r2SCAN50 run on monoclinic HgSb2S4 [C2/m] finished: calculated minimum vertical band gap = 4.256 eV
DFT-PBEsol run on zircon-type calcium chromate, pressurized to 5 GPa finished: elastic modulus C33 = 224.0 GPa, elastic modulus C44 = 34.18 GPa, Poisson's ratio (Hill) = 0.379, longitudinal acoustic velocity (polycrystalline average) = 6.498 km s⁻¹, transverse wave speed cT in a polycrystalline solid = 2.865 km s⁻¹, θD from the mean sound velocity = 411.6 K
RS-DDH run on tetragonal cadmium thiogallate [P-42m] finished: calculated minimum vertical band gap = 3.172 eV; vs measured: CdGa2S4 (thiogallate, I-4): smallest direct gap = 3.25 eV (300 K, forbidden transition, optical)
PET-OMat-S (machine-learned potential) run on CdBeSSe [P3m1] finished: softest optical mode frequency at q = 0 (negative if unstable) = 21.21 cm⁻¹
BEEF-vdW run on tetragonal Hf2WPd [P4/mmm] finished: θD from the mean sound velocity = 258.5 K
DFT-PBEsol run on tetragonal Pt3Cu [I4/mmm] finished: formation energy = -0.1 eV atom⁻¹
DFT-PBEsol run on cubic LiHfRhPb [F-43m] (remark: without LO-TO splitting) finished: maximum zone-center phonon frequency (no LO-TO splitting) = 372 cm⁻¹
DFT (LDA) run on tetragonal In2AlAsSb2 [I-4m2], +4.5% biaxial strain parallel to (001) finished: calculated Eg = 0.0 eV
HISS run on monoclinic TaW2C2 [C2/m] finished: calculated Eg = 0.0 eV
rev-vdW-DF2 run on LaCo2BGe [I4mm] finished: near-Fermi-level density of states (DOS, window half-width ≈ 0.4 eV) = 0.620 states/eV per atom
DFT-HSE06 run on orthorhombic NbSi [Pnma] (remark: doubtful: it includes the strain energy of another functional's geometry) finished: formation energy = -0.6 eV atom⁻¹
DFT-r2SCAN run on hexagonal Zr3In [P6_3/mmc] (remark: without LO-TO splitting) finished: maximum zone-center phonon frequency (no LO-TO splitting) = 204 cm⁻¹